First-principles data

In1 La3 O6 (#36) by G0W0 with the Bethe-Salpeter equation (from r2SCAN) (remark: estimated for the indirect exciton, with the direct one at 4.44 eV) => calculated G0W0+BSE optical gap 4.36 eV
Ca2 Mo1 O8 W1 (#82) by G0W0 with the Bethe-Salpeter equation (from r2SCAN) => calculated G0W0+BSE optical gap 4.42 eV, lowest zero-momentum exciton energy E_X (G0W0/BSE) 4.42 eV, calculated electron–hole binding energy counted in the optical gap E_opt 1.60 eV
BaSn3S4 (Pm) by G0W0 with the Wannier-Mott model (from r2SCAN) (remark: with the binding by the Wannier-Mott model) => calculated G0W0+BSE optical gap 1.48 eV, lowest zero-momentum exciton energy E_X (G0W0/BSE) 1.48 eV
O6 Si2 Zr1 (#15) by G0W0 with the Bethe-Salpeter equation (from r2SCAN) (remark: estimated for the indirect exciton, with the direct one at 6.66 eV) => calculated G0W0+BSE optical gap 6.54 eV
AlTaO4 (Pbcn) by G0W0 with the Bethe-Salpeter equation (from r2SCAN) (remark: estimated for the indirect exciton, with the direct one at 5.10 eV) => calculated G0W0+BSE optical gap 4.96 eV
CsDyCdSe3 (Cmcm) by G0W0 with the Wannier-Mott model (from r2SCAN) (remark: with the binding by the Wannier-Mott model; 4f levels left out) => calculated G0W0+BSE optical gap 3.61 eV, lowest zero-momentum exciton energy E_X (G0W0/BSE) 3.61 eV; vs expt.: band gap = 2.51 eV (single crystal, (001) face)
O7 Sc2 Ti2 (#12) by G0W0 with the Bethe-Salpeter equation (from r2SCAN) (remark: estimated for the indirect exciton, with the direct one at 4.76 eV) => calculated G0W0+BSE optical gap 4.65 eV
antifluorite Na2O by G0W0 with the Bethe-Salpeter equation (from r2SCAN) => calculated G0W0+BSE optical gap 4.02 eV, lowest zero-momentum exciton energy E_X (G0W0/BSE) 4.02 eV, first singlet exciton binding energy using G0W0 levels 0.59 eV
Tl2Sn2S5 (C2/c) by G0W0 with the Wannier-Mott model (from r2SCAN) (remark: with the binding by the Wannier-Mott model) => calculated G0W0+BSE optical gap 2.36 eV, lowest zero-momentum exciton energy E_X (G0W0/BSE) 2.41 eV; vs expt.: band gap = 1.17 eV
thortveitite-type In2Ge2O7 (C2/m) by G0W0 with the Bethe-Salpeter equation (from r2SCAN) => calculated G0W0+BSE optical gap 4.29 eV, lowest zero-momentum exciton energy E_X (G0W0/BSE) 4.29 eV, calculated electron–hole binding energy counted in the optical gap E_opt 0.28 eV; vs expt.: band gap = 4.43 eV
orthorhombic Sr2Ge by G0W0 with the Wannier-Mott model (from r2SCAN) (remark: with the binding by the Wannier-Mott model) => calculated G0W0+BSE optical gap 0.93 eV, lowest zero-momentum exciton energy E_X (G0W0/BSE) 0.93 eV
F5 Ga1 Mg1 (#15) by G0W0 with the Bethe-Salpeter equation (from r2SCAN) => calculated G0W0+BSE optical gap 9.42 eV, lowest zero-momentum exciton energy E_X (G0W0/BSE) 9.42 eV, calculated electron–hole binding energy counted in the optical gap E_opt 1.48 eV
orthorhombic perovskite CdHfO3 by G0W0 with the Wannier-Mott model (from r2SCAN) (remark: with the binding by the Wannier-Mott model) => calculated G0W0+BSE optical gap 4.12 eV, lowest zero-momentum exciton energy E_X (G0W0/BSE) 4.12 eV